Q: What does r²SCAN give for N substituting for S in Ba3SSe2 (P-3m1) (1 in 4)?
A: The a is 4.621 Å, the lattice constant c is 11.25 Å, the average of the 6 shortest interatomic distances from the doping site is 3.105 Å and the ΔV_atom/V_atom is -2.147 %.

Task: estimate the DFT-LDA result for Ga_As⁰ (next to 3 Ga and 1 In) in In2Ga2P3As (#6) (32-site supercell, all Δμ = 0 relative to the elemental phases) (remark: doubtful: it includes the strain energy of another functional's geometry).
Answer: E_f 1.66 eV